DFT results

BiSbSeTe2 (space group C2/m), sheet, 2 layers
functional: HSE06@PBE
electron affinity χ: 4.30 eV

BiSbO2Br2, sheet
functional: LDA
electron affinity χ: 5.29 eV